Computed values

Calculations on trigonal Hf2ZrSe6 (P-31m, trigonal) with r2SCAN (remark: without LO-TO splitting) yield a highest-frequency Γ mode without LO–TO splitting of 231 cm⁻¹. With r²SCAN+rVV10, we obtain for KHgScS3 (P21/m) (remark: without LO-TO splitting) a highest-frequency Γ mode without LO–TO splitting of 379 cm⁻¹. Calculations on NaMgSeCl (Pmc21) with r2SCAN (remark: without LO-TO splitting) yield a highest-frequency Γ mode without LO–TO splitting of 316 cm⁻¹. With HSE06, we obtain for monoclinic La3ScO6 (P2_1/c, monoclinic) (remark: without LO-TO splitting) a highest-frequency Γ mode without LO–TO splitting of 613 cm⁻¹. With r²SCAN+rVV10, we obtain for triclinic PbGe2Br3Cl3 (P1, triclinic) (remark: without LO-TO splitting) a highest-frequency Γ mode without LO–TO splitting of 279 cm⁻¹. Calculations on monoclinic Ti2NbO2N3 (C2/m, monoclinic) with r2SCAN (remark: without LO-TO splitting) yield a highest-frequency Γ mode without LO–TO splitting of 771 cm⁻¹. With r²SCAN+rVV10, we obtain for orthorhombic BiSeCl (bismuth selenochloride) (Pnma, orthorhombic) (remark: without LO-TO splitting) a highest-frequency Γ mode without LO–TO splitting of 223 cm⁻¹. With r²SCAN+rVV10, we obtain for Na2B2Se7 (C2/c) (remark: without LO-TO splitting) a highest-frequency Γ mode without LO–TO splitting of 681 cm⁻¹.